Simulation summary

C/Mo(110) (single adatom) | transition-state theory on PBEsol with r²SCAN+rVV10's prefactor (remark: the same calculation in r2SCAN+rVV10 missed its lab check on barriers) | hopping rate per path in the easiest direction at 25 °C: 7.3e-08 s⁻¹ | hopping rate per path in the easiest direction at 100 °C: 0.00078 s⁻¹ | hopping rate per path in the easiest direction at 250 °C: 30 s⁻¹ | hopping rate per path in the easiest direction at 400 °C: 11000 s⁻¹
a single Mo adatom on Cu(100) under 1.5% of biaxial compression | transition-state theory on RPBE with r²SCAN+rVV10's prefactor (remark: not checked against measurements) | hopping rate per path in the easiest direction at 25 °C: 210000 s⁻¹ | hopping rate per path in the easiest direction at 100 °C: 5.7e+06 s⁻¹ | hopping rate per path in the easiest direction at 250 °C: 2.4e+08 s⁻¹ | hopping rate per path in the easiest direction at 400 °C: 1.9e+09 s⁻¹
isolated Mo adatom on Co(0001) with 25% Zn in the top layer | transition-state theory on r²SCAN+rVV10 with RPBE's prefactor (remark: not checked against measurements; the added element's arrangement is assumed) | hopping rate per path in the easiest direction at 25 °C: 680 s⁻¹ | hopping rate per path in the easiest direction at 100 °C: 78000 s⁻¹ | hopping rate per path in the easiest direction at 250 °C: 1.7e+07 s⁻¹ | hopping rate per path in the easiest direction at 400 °C: 3.5e+08 s⁻¹
isolated Mo adatom on W(110) with 25% In in the top layer | transition-state theory on r²SCAN+rVV10 (remark: not checked against measurements; the added element's arrangement is assumed) | hopping rate per path in the easiest direction at 25 °C: 1.6e-21 s⁻¹ | hopping rate per path in the easiest direction at 100 °C: 1e-14 s⁻¹ | hopping rate per path in the easiest direction at 250 °C: 6e-07 s⁻¹ | hopping rate per path in the easiest direction at 400 °C: 0.012 s⁻¹
isolated W adatom on Ru(0001) with 25% Ta in the top layer | transition-state theory on r²SCAN+rVV10 (remark: not checked against measurements; the added element's arrangement is assumed) | hopping rate per path in the easiest direction at 25 °C: 2.2e-17 s⁻¹ | hopping rate per path in the easiest direction at 100 °C: 1.6e-11 s⁻¹ | hopping rate per path in the easiest direction at 250 °C: 7.4e-05 s⁻¹ | hopping rate per path in the easiest direction at 400 °C: 0.37 s⁻¹
isolated Cu atom adsorbed on Ir(111) covered by two pseudomorphic Rh overlayers | transition-state theory on RPBE with PBEsol's prefactor (remark: not checked against measurements; the added element's arrangement is assumed; only a scale, as the barrier is under 3 kT) | hopping rate per path in the easiest direction at 250 °C: 2.1e+11 s⁻¹ | hopping rate per path in the easiest direction at 400 °C: 3.5e+11 s⁻¹
a single Cu adatom on one layer of pseudomorphic Nb on Ta(110) | transition-state theory on RPBE with r²SCAN+rVV10's prefactor (remark: not checked against measurements; the added element's arrangement is assumed) | hopping rate per path in the easiest direction at 25 °C: 8.7e+07 s⁻¹ | hopping rate per path in the easiest direction at 100 °C: 5.8e+08 s⁻¹ | hopping rate per path in the easiest direction at 250 °C: 5.1e+09 s⁻¹ | hopping rate per path in the easiest direction at 400 °C: 1.7e+10 s⁻¹